First-principles data

DFT-LDA gives Ca<sub>2</sub>SiTe<sub>4</sub> (P2/m) (remark: doubtful: it includes the strain energy of another functional's geometry) a ΔE relative to the Cmmm configuration of 129.1 meV atom⁻¹.
DFT (r2SCAN) predicts that BaCa<sub>3</sub>S<sub>4</sub> (Cmmm) (P-1 order) has a ΔE relative to the Cmmm configuration of -0.005 meV atom⁻¹.